How well do first-principles methods describe L12 TiAl3 (Pm-3m)?

Lattice constant a. Calculations give 3.956 Å with r²SCAN, 3.949 Å with PBEsol and 3.979 Å with PBE. Experiment gives 4.001 Å (metastable L1_2, AuCu3 type, made by mechanical alloying), 3.972 Å (metastable L1_2, AuCu3 type, made by splat cooling) and 3.967 Å (metastable L1_2, AuCu3 type, made by mechanical alloying).